First-principles data

| crystal | symmetry | case | functional | result |
|---|---|---|---|---|
| orthorhombic BaSrZrTiO6 | Pmm2 | biaxial ε_∥ = +3%, (001) plane | r²SCAN | E_strained − E_unstrained 23.46 meV/atom; average in-plane stress (σ_xx + σ_yy)/2 (tensile > 0) 8.806 GPa |
| hexagonal Na2ZrWS4 | P-6m2 | biaxial ε_∥ = +1.5%, (11-20) plane | PBE | electronic density of states near the Fermi level (within about 0.2 eV) 0.705 states/eV per atom; E_strained − E_unstrained 1.689 meV/atom; average in-plane stress (σ_xx + σ_yy)/2 (tensile > 0) 1.307 GPa |